Simulation summary

Q: What does harmonic transition-state theory on RPBE//rev-vdW-DF2 give for the Langmuir–Hinshelwood step CH* + O* → C* + OH* on Ni(111)?
A: The log10 of the forward rate constant in s⁻¹ (200 °C, per site at unit coverages) is -5.5, the log10 of the forward rate constant in s⁻¹ (300 °C, per site at unit coverages) is -2.2, the log10 of the forward rate constant in s⁻¹ (400 °C, per site at unit coverages) is 0.1 and the log10 of the backward rate constant in s⁻¹ (300 °C, per site at unit coverages) is 4.3.

Task: estimate the optB88-vdW//rev-vdW-DF2 result for HCO* → CO* + H* on the Al-terminated Al3Ta(110) surface (remark: the same calculation in rev-vdW-DF2 missed its lab check).
Answer: activation barrier from the adsorbed reactant 1.11 eV

Q: What does HSE06 on r2SCAN geometries give for a Zn atom (neighbours O at 1.93, 1.95 and 2.00 Å; H at 1.69 Å; nearest metal Zn at 2.85 Å; 1.69 Å from the defect) at an O vacancy holding one H (charge +1; as H on metal; the missing O was bonded to 2 In and 2 Zn; nearest metals Zn at 1.8 Å, In at 2.2 Å, In at 2.4 Å, Zn at 2.6 Å and Zn at 3.0 Å) in amorphous In-Zn-O with In:Zn = 1:3 (remark: such values missed their lab check; a learned potential made the glass)?
A: The quadrupole coupling C_Q of ⁶⁷Zn is -18.1 MHz and the field-gradient asymmetry η is 0.21.

Task: estimate the RPBE//rev-vdW-DF2 result for cyclo[CCCH(O)CCHCH]* on Mo(111) (remark: the same calculation in rev-vdW-DF2 missed its lab check).
Answer: formation energy (against H2O(g), CH4(g) and H2(g)) 8.59 eV

Task: estimate the r2SCAN+rVV10 on r2SCAN geometries result for an excess Mo atom dissolved in porous OSG (SiCOH) at two methyl groups per three Si (+1 charge state, Fermi level at the middle of the gap, averaged over supercells using the most stable site in each) (remark: not checked against measurements; the glass is a bond-switching model).
Answer: solution energy (against bulk Mo) 4.44 eV and solution energy (against a free Mo atom) -1.55 eV

Q: What does ωB97M-V//ωB97X-D3(BJ) give for the gas-phase dissociation PH2(NHtBu)⁺ → PH2⁺ + NHtBu (remark: not checked against measurements)?
A: The dissociation energy at 0 K is 4.87 eV.

Task: estimate the a mean-field microkinetic model on optB88-vdW//rev-vdW-DF2 (worse than guessing on published processes) result for thermal atomic layer deposition of Ru on Ru(0001) using Ru(EtCp)2 and H2O (doses: 10 Pa for 2 s then 100 Pa for 10 s, with 5 s purges) (remark: this model missed its lab check; the model has no sink for the precursor's carbon, so any that stays limits growth; no sign that the precursor is stable).
Answer: highest temperature of the ALD window (scanned from 50 to 400 °C) 400 °C

Q: What does LAK on r2SCAN geometries give for an In atom (neighbours O at 2.05, 2.17, 2.18, 2.20, 2.32 and 2.60 Å; nearest metal Zn at 3.13 Å; 4.5 Å from the defect) at an O vacancy (charge +1; the missing O was bonded to 2 Ga and 1 Zn; nearest metals Ga at 1.8 Å, Ga at 1.8 Å, Zn at 2.2 Å, Ga at 3.2 Å and In at 3.4 Å) in low-density amorphous structure of InGaZnO4 at 5.24 grams per cubic centimetre (remark: not checked against measurements; a learned potential made the glass; the isotropic part lacks core polarization; this form is never the stable one in HSE06)?
A: The isotropic ¹¹⁵In hyperfine coupling is 77.0 MHz, the principal ¹¹⁵In hyperfine value (smallest in size) is 75.0 MHz, the principal ¹¹⁵In hyperfine value (middle in size) is 75.0 MHz and the principal ¹¹⁵In hyperfine value (largest in size) is 82.0 MHz.

Q: What does DFT (r2SCAN) give for Al at the Cu(111)/TaN(0001) coincidence interface with Ta-terminated WC-type TaN (substitutional at the Cu site under greatest compression, 0.66 nm² per solute, 4:3 supercell matching, rotation 30°, in-plane strain in TaN of -0.6% and -0.6%) (remark: not checked against measurements; an idealized interface, with no sites tried inside the TaN)?
A: The segregation energy from a substitutional site in bulk Cu (negative if bound) is -0.04 eV.

Task: estimate the r2SCAN+rVV10 result for P42/nmc-phase Hf0.5Zr0.5O2 with 3.12% Gd and 3.12% Sc cation substitution, compensated by vacancies on 1.56% of the O sites (zero external stress, random alloy modelled by one Hf15Zr15GdScO63 SQS) (remark: not checked against measurements; 4f levels left out).
Answer: calculated band gap (counting any defect levels) 4.55 eV

Q: What does DFT (r2SCAN) give for H_i diffusion in Pd (Fm-3m, no. 225) (H in 3-fold Pd coordination at the rate-determining saddle point for three-dimensional diffusion) (remark: run without spin, though r2SCAN would give the crystal moments)?
A: The vibrational energy ħω of H in the fixed host (lower of two modes across the path) is 164 meV and the vibrational energy ħω of H in the fixed host (higher of two modes across the path) is 164 meV.

Q: What does optB88-vdW//rev-vdW-DF2 give for the reaction cyclo[CCHCH2CH2CHCH]* → cyclo[CCHCH2CHCHCH]* + H* on Co(0001) (remark: not checked against measurements)?
A: The reaction energy (each species adsorbed separately) is -0.22 eV.

Task: estimate the transition-state theory on ωB97M-V//r2SCAN+rVV10 result for the reaction O-H* + Si(nPr)Cl3 → O-Si(nPr)Cl2* + HCl (Si(nPr)Cl3 = trichloro(propyl)silane) on methylated amorphous SiO2 (a model of SiOCH), with 2.8 Si-CH3 and 1.4 OH per nm² (1.45 nm² cell, gas at 10 Pa) (remark: r2SCAN+rVV10 missed its lab check on sticking probabilities; one patch of a glass that a learned potential made; the slab may have a lower form).
Answer: Arrhenius activation energy of the reaction from the adsorbed state (250 °C) 1.09 eV, log10 of the rate constant of the reaction from the adsorbed state in s⁻¹ (250 °C) 0.6, log10 of the reverse rate constant in s⁻¹ (250 °C) -2.6 and log10 of the reaction probability per collision (250 °C) -11.1

Q: What does DFT (PBEsol) give for perovskite-phase SrTiO3 with La occupying 1 of the Sr sites and Al occupying 1 of the Ti sites in 4 formula units (energetically most favorable arrangement found, (001) epilayer at +1% biaxial strain, P1 space group, pseudocubic frame with a ≤ b) (remark: not checked against measurements; for one orientation of the dopants; omits the quantum motion that keeps real SrTiO3 non-polar; includes local shifts around the defects)?
A: The mean polar displacement of Ti along a is 0.041 Å, the mean polar displacement of Ti along b is 0.002 Å and the mean polar displacement of Ti along c is 0.006 Å.

Q: What does HSE06-D3(BJ)//r2SCAN+rVV10 give for the reaction Y* + BBr3(g) → [1 B in Y's place]* + YBr3(g) at a top Y atom (originally bonded to 5 O) on bare (111) facet of bixbyite-structured Y2O3 (periodic surface cell, 1.94 nm² in area) (remark: not checked against measurements)?
A: The reaction energy of the conversion is 0.47 eV.

Q: What does r2SCAN+rVV10 give for Pb on free-standing 1L h-BN with a V_B whose 3 under-coordinated rim atoms are replaced by O (adatom at its binding site)?
A: The Bader charge of Pb is 0.06 e, the Hirshfeld moment of Pb is 1.69 μB, the net spin moment is 2 μB and the shortest Pb-O distance is 3.00 Å.

Q: What does harmonic transition-state theory on RPBE//rev-vdW-DF2 give for the reaction Al(C2H5)3* + CuCl* → Al(C2H5)3Cl* + Cu* on Al-terminated θ-CuAl2(001) (remark: further bonds break past the saddle)?
A: The log10 of the forward rate constant in s⁻¹ (200 °C, per site at unit coverages) is 5.3, the log10 of the forward rate constant in s⁻¹ (300 °C, per site at unit coverages) is 6.5 and the log10 of the forward rate constant in s⁻¹ (400 °C, per site at unit coverages) is 7.2.

Task: estimate the HSE06-D3(BJ)//r2SCAN+rVV10 result for the etch step *TiCl + HCl(g) → *TiCl-Cl + H (on 1 O) (HCl splitting its H-Cl bond) on rutile TiO2(110) after chlorination to a terminal Cl density of 2.6/nm² and a bridging Cl density of 2.6/nm² (periodic surface cell, 1.15 nm² in area) (remark: not checked against measurements; a higher saddle may lie on the way; includes the strain of a crowded layer; other bonds change too; sensitive to the slab's thickness; the product isn't quite the equation's; the saddle covers only a later part of the step; the saddle covers only part of the step).
Answer: reverse barrier 0.52 eV

Task: estimate the rev-vdW-DF2//r2SCAN+rVV10 result for SiH2I2/Ge(100)-(2×1)-H (one H bonded to each dimer atom) (not dissociated, surface concentration 0.78E14 cm-2) (remark: not checked against measurements).
Answer: adsorption energy (negative if bound) -0.37 eV

Q: What does a mean-field microkinetic model on RPBE//rev-vdW-DF2 (worse than guessing on published processes) give for RuSi deposition on (110)-oriented, Ru/Si-terminated CsCl-type RuSi by thermal ALD with [RuCl2(CO)3]2 dosed before SiH2Cl2 (doses: 10 Pa for 2 s then 100 Pa for 10 s, with 5 s purges) (remark: this model missed its lab check; growth from the precursor alone may be false; the model has no sink for the precursor's carbon, so any that stays limits growth; some by-products' volatility is assumed; self-limited growth, off the film's composition)?
A: The net Ru growth per cycle (100 °C) is 4.6 atoms/nm² and the net Si growth per cycle (100 °C) is 6.9 atoms/nm².

Q: What does DFT (PBEsol) give for a single Rh adatom at a B step (with a triangular microfacet), with Cu in every second site of its edge, of Rh(111) (remark: the same calculation in r2SCAN+rVV10 missed its lab check on metal adatoms; the adatom is metastable, as it's lower once it enters or rearranges the surface; the added element's arrangement is assumed)?
A: The adsorption energy at the step's foot, from the free atom (negative if bound) is -5.883 eV.

Q: What does ωB97M-V//PBE0-D3(BJ) give for the gas-phase reaction PbEt2 → PbHEt + C2H4 (remark: not checked against measurements)?
A: The reaction enthalpy at 298 K is 99.8 kJ/mol, the Gibbs energy of reaction at 298 K and 1 bar is 54 kJ/mol, the Gibbs energy of reaction at 500 K and 1 bar is 21 kJ/mol and the Gibbs energy of reaction at 700 K and 1 bar is -12 kJ/mol.

Task: estimate the hybrid DFT (HSE06) result for one F atom replacing one O atom in amorphous In-Zn oxide (In:Zn atomic ratio 1:5) (O site, d(O–Zn) = 1.94, 1.94, 2.03, 2.14 Å in the pristine structure) (remark: a learned potential made the glass; not checked against measurements; one site in one model).
Answer: reaction energy of filling the O vacancy (negative if favourable) (from ½F2, charge 0 when empty and +1 when filled, Fermi level at the conduction band minimum) -4.78 eV and reaction energy of filling the O vacancy (negative if favourable) (from ½F2, charge +2 when empty and +1 when filled, Fermi level at the conduction band minimum) -4.02 eV

Task: estimate the scalar-relativistic LDA result for the Sr–I pair (neutral atoms, isolated) (spin-polarized (unrestricted), lowest state found) (remark: unlike r2SCAN's).
Answer: net number of unpaired spins (1.1 Å apart) 1 and net number of unpaired spins (1.4 Å apart) 1

Task: estimate the BEEF-vdW + harmonic transition-state theory on rescaled rev-vdW-DF2 geometries and vibrations result for inward transport of carbon atoms at the (111)-oriented iridium surface (C at 1.7 at./nm², from its strongest binding site on the surface to its strongest within 2.15 Å below it).
Answer: log10 of the rate constant in s⁻¹ (200 °C) -4.7, log10 of the rate constant in s⁻¹ (300 °C) -1.6 and log10 of the rate constant in s⁻¹ (400 °C) 0.6

Q: What does DFT (r2SCAN) give for a Zn atom (neighbours O at 1.93, 2.03, 2.31 and 2.31 Å; H at 1.61 Å; nearest metal In at 3.16 Å; 1.61 Å from the defect) at an O vacancy holding one H (charge -1; as H on metal; the missing O was bonded to 3 In and 1 Zn; nearest metals In at 1.9 Å, In at 2.2 Å, In at 2.2 Å, In at 2.4 Å and Zn at 2.9 Å) in amorphous mixed oxide of indium, gallium and zinc in the atomic proportions 4:2:3 (remark: such values missed their lab check; a learned potential made the glass; it may ionize in a larger cell; metals trap two of the electrons, and in HSE06 such forms are almost never as stable as charge +1)?
A: The quadrupole coupling C_Q of ⁶⁷Zn is 25.6 MHz and the field-gradient asymmetry η is 0.23.

Task: estimate the ωB97M-V//PBE0-D3(BJ) result for the gas-phase reaction Ti(CH3)2Cp2 → TiCp2 + C2H6 (remark: this method missed its lab check on main-group barriers; the products need a change of spin).
Answer: activation enthalpy at 298 K (one step) 157.2 kJ/mol

Task: estimate the DLPNO-CCSD(T)/CBS//B3LYP-D4 plus ωB97M-V/SMD solvation result for Si–O scission (cluster: Si(CH3)2(OH)-OH, model for: low-k OSG, etchant: aq. HF2⁻) (3 additional explicit H₂O, etchant at 1 mol L⁻¹, associative reaction path) (remark: this method missed its lab check).
Answer: Gibbs energy of the reactant complex relative to the separated reactants (25 °C) 18.3 kJ/mol, Gibbs energy of the first transition state relative to the separated reactants (Si-F forms and H transfer, 25 °C) 65.4 kJ/mol, Gibbs energy of the intermediate relative to the separated reactants (adduct, 25 °C) 48.4 kJ/mol, Gibbs energy of the second transition state relative to the separated reactants (Si-O breaks, 25 °C) 50.2 kJ/mol and Gibbs energy of the product complex relative to the separated reactants (25 °C) 7.1 kJ/mol

Task: estimate the DFT (r2SCAN) result for interfacial Mn at coincident Cu(001)/TiN(001) (substituting at the most open Cu lattice site, areal density one solute per 0.83 nm², 13:9 cell matching, rotation angle 33.7°, TiN in-plane strains of 1.5% and 1.5%) (remark: not checked against measurements; an idealized interface, with no sites tried inside the TiN).
Answer: segregation energy from a substitutional site in bulk Cu (negative if bound) -0.46 eV

Q: What does binary-encounter-Bethe (BEB) theory on Hartree-Fock orbitals with an ωB97M-V threshold give for gaseous MoCl5(NMe3) (name: pentachloro(trimethylamine)molybdenum) (remark: not checked against measurements; its ionization threshold is unsure; Hartree-Fock's electronic state may differ from DFT's)?
A: The total electron-impact ionization cross section at 10 eV is 0.305 Å², the total electron-impact ionization cross section at 12 eV is 0.923 Å², the total electron-impact ionization cross section at 15 eV is 3.57 Å², the total electron-impact ionization cross section at 20 eV is 10.3 Å², the total electron-impact ionization cross section at 30 eV is 19.8 Å² and the total electron-impact ionization cross section at 50 eV is 27.8 Å².

Q: What does hybrid DFT (HSE06) give for the nitrogen self-interstitial (N_i) in wurtzite AlN (P63mc, no. 186) (charge-state-specific ground-state geometry) (remark: not checked against measurements)?
A: The relaxation volume (charge -1, Fermi level at the valence band top) is 10.1 Å³, the relaxation volume (charge -1, Fermi level at the conduction band bottom) is 3.1 Å³, the slope of the formation energy with tensile biaxial strain in the (001) plane (charge -1, Fermi level at the valence band top) is -334 meV/%, the slope of the formation energy with tensile strain under uniaxial stress along [100] (charge -1, Fermi level at the valence band top, minimum over orientations) is -153 meV/% and the slope of the formation energy with tensile strain under uniaxial stress along [100] (charge -1, Fermi level at the valence band top, maximum over orientations) is -50 meV/%.

Task: estimate the r2SCAN+rVV10//rev-vdW-DF2 result for Co(acac)2 adsorbed on Al/Co-terminated CoAl(110) (acac: acetylacetonate) (remark: the same calculation in rev-vdW-DF2 missed its lab check on binding energies; may be bound too weakly, as this method favours another spin; the slab's lower magnetic state isn't used).
Answer: harmonic free energy of adsorption at 10 Pa (200 °C) -1.13 eV, harmonic free energy of adsorption at 10 Pa (300 °C) -0.76 eV and harmonic free energy of adsorption at 10 Pa (400 °C) -0.39 eV